Formula  Symmetry  Theory  Remark  Excess enthalpy over a mechanical mixture of Cm Si3Ge2Sn and Cm Si3C2Sn [meV/atom]
Si6GeC3Sn2  Cm  RPBE  doubtful: it includes the strain energy of another functional's geometry  -74.48
Si6Ge3CSn2  Cm  rSCAN  doubtful: it includes the strain energy of another functional's geometry  60.38